## Mg2 P2 Zn1 in P-3m1
HSE06 results
calculated band gap: 1.39 eV

## Nowotny–Juza LiZnAs
r²SCAN results
bulk modulus: 63 GPa